Computed values

1. C–F bond scission of adsorbed CF to C* and F* on Rh(211): rev-vdW-DF2 (remark: this method missed its lab check) activation barrier from the adsorbed reactant 0.73 eV
2. surface reaction CH3OH* → CH3* + OH* on the N termination of ε-phase TaN(10-11): optB88-vdW//rev-vdW-DF2 (remark: the same calculation in rev-vdW-DF2 missed its lab check) activation barrier from the adsorbed reactant 0.97 eV, energy of the transition state relative to the gas-phase reactant -0.57 eV
3. the reaction H2* → 2 H* on Ru(0001) precovered with 1.3 PhEt per nm², 1.59 nm² cell, PhEt: ethylbenzene: r2SCAN+rVV10//rev-vdW-DF2 (remark: the same calculation in rev-vdW-DF2 missed its lab check on clean surfaces' barriers) activation barrier from the adsorbed reactant 0.05 eV, reverse activation barrier from the separately adsorbed products 0.78 eV, energy of the transition state relative to the gas-phase reactant -0.61 eV
4. bond scission in Al(CH3)2Cl* forming Al(CH3)2* + Cl* on Al-terminated θ-CuAl2(001) after preadsorption of 21.9 Cu atoms nm⁻², 1.46 nm² of surface per periodic cell: rev-vdW-DF2 (remark: this method missed its lab check on clean surfaces' barriers; the surface itself rearranges; the layer rearranges into a lower form than its reference; an adsorbed state may be short-lived; it may split as it lands; the layer has a lower arrangement that the search missed; the barrier may be too high, as the path starts above the reactants' lowest state; counts from the reactant's rearranged layer; the top may be too high, as its layer is in a higher form than the reactant's; the layer is metastable) activation barrier from the adsorbed reactant 0.79 eV